DFT results

| crystal | case | method | remark | result |
|---|---|---|---|---|
| C2 adsorbed on the Si-terminated Mo5Si3(110) surface | - | r2SCAN+rVV10//rev-vdW-DF2 | the same calculation in rev-vdW-DF2 missed its lab check | formation energy referenced to gas-phase CH4 and H2 4.61 eV |
| β-Ga2O3 (C2/m) with Cl on 5.56% of the O sites (3.2×10²¹ cm⁻³) | periodic array of neutral dopants, site beside 3 Ga (1 of them tetrahedral), at the undoped r2SCAN lattice, no spin-orbit coupling | r²SCAN | not checked against measurements | change in VBM energy due to doping, with the host atom cores as reference 0.006 eV; unfolded weight at the valence band edge E_v 88 %; Cl character of the VBM 6.8 %; ΔE_CBM (doped minus undoped, host cores aligned) -0.018 eV; unfolded spectral weight of the conduction band minimum 94 %; fraction of the conduction band edge state on chlorine 2.0 % |